6H-Ta2Ba4O9 (P6_3/m, #176), Ca-for-Ba substitution (Ca_Ba) (site 3 of 3), 1 out of 8 by DFT-HSE06 → computed maximum gap around the Fermi energy 5.527 eV, computed E_LUMO − E_HOMO 5.527 eV
Nb4V2Mo3 (P-3m1) by DFT-r2SCAN → volume per atom 16.1 Å³/atom